Formula	Symmetry	Case	Method	Remark	Surface energy [J/m²]
YMgCo2Ni2	Imm2	(110) surface	r²SCAN	-	1.79
Hf6Zr3N	Cmc21	(010) surface	r²SCAN	-	1.99
AlFe$_{3}$Y$_{2}$	#166	(0001)-oriented surface	r²SCAN	-	1.54
Tl$_{2}$Pd$_{3}$Se$_{2}$	#166	(0001)-oriented surface	r²SCAN	-	0.28
WZn$_{3}$N$_{4}$	#31	(120)-oriented surface	r²SCAN	-	1.07
SnHg$_{11}$Cs$_{12}$Sb$_{12}$Se$_{36}$	#8	(001)-oriented surface	r²SCAN	-	0.21
SnCu$_{32}$Ba$_{15}$O$_{32}$	#119	(001)-oriented surface	r²SCAN	-	0.79
MoHf$_{2}$Si$_{2}$	#127	(211)-oriented surface	r²SCAN	-	2.28
Be$_{12}$Ta	#139	(111)-oriented surface	r²SCAN	-	2.51
SnSr$_{4}$N$_{4}$	#2	($\bar{1}$13)-oriented surface	r2SCAN+rVV10	-	0.93
BeMgTe$_{2}$	#122	(114)-oriented surface	r2SCAN+rVV10	-	0.65
Bi$_{2}$NiHf$_{6}$	#189	(10$\bar{1}$0)-oriented surface, no spin	r²SCAN	-	1.41
PtY$_{3}$Ge$_{2}$	#62	(001)-oriented surface	r²SCAN	-	1.24
W$_{2}$N	#194	(10$\bar{1}$0)-oriented surface	r²SCAN	-	3.04
SnSi3	P-4m2	(101) surface	r2SCAN+rVV10	may be polar	1.24
SnAg$_{4}$Se$_{5}$	#87	(110)-oriented surface	r2SCAN+rVV10	-	0.57
ZnBaS$_{2}$	#62	(012)-oriented surface	r²SCAN	-	0.51
nevskite (BiSe)	-	(0001)-oriented surface	r2SCAN+D4	-	0.13
MnMoTeO6	P21212	(001) surface	r2SCAN+U+rVV10	-	0.28
SrCaGe	P4/nmm	(100) surface	r²SCAN	-	0.62
AlCu$_{3}$Se$_{4}$	#121	(111)-oriented surface	r2SCAN+rVV10	-	0.67
Sn5Se7	C2/m	(100) surface	r2SCAN+rVV10	-	0.29
alpha-CuI$_{2}$O$_{6}$	-	(11$\bar{1}$)-oriented surface	r2SCAN+U	-	0.49
CuK$_{2}$AsSe$_{4}$	#70	(001)-oriented surface	r²SCAN	-	0.18